DFT results

α-cristobalite SiO2(101) with 4.9 single silanols per nm², etch step (*NH)(*O)2SiF + HF(g) + HF(g) → (*NH)(*O)SiF2 + *OH + HF(g) (HF breaking the Si-O back bond, with a second HF as the proton's relay; NH in place of one of the site's O neighbours), 1.63 nm² cell by RPBE//r2SCAN+rVV10 (remark: not checked against measurements) => pre-reaction coadsorption energy of the two molecules (negative values indicate binding) -0.72 eV, reaction energy from separated reactants to separated products 0.53 eV, ΔE_rxn (separated reactants → separated products, best site found) -0.05 eV, energy of the adsorbed products relative to the separated reactants 0.28 eV
NH2/H-terminated Si(100)-(2×1) (one of each per dimer, all NH2 on one side of the row), etch step (*Si)2(*SiH)Si(NH2) + H2O(g) + H2O(g) → (*Si)(*SiH)Si(NH2)(OH) + *SiH + H2O(g) (H2O breaking the Si-Si back bond, with a second H2O as the proton's relay), 1.18 nm² supercell by r2SCAN+rVV10 (remark: not checked against measurements) => pre-reaction coadsorption energy of the two molecules (negative values indicate binding) -1.17 eV, reaction energy from separated reactants to separated products -0.39 eV, ΔE_rxn (separated reactants → separated products, best site found) -0.53 eV, energy of the adsorbed products relative to the separated reactants -0.90 eV, E_des of the gaseous product 0.51 eV